DFT results

PBEsol run on As3GaIn2 [Imm2, #44], (100) facet, film thickness 6.3 Å finished: electron affinity = 4.64 eV
HSE06@PBE run on O2Zr, (100)-oriented film, thickness t ≈ 8 Å finished: electron affinity = 3.04 eV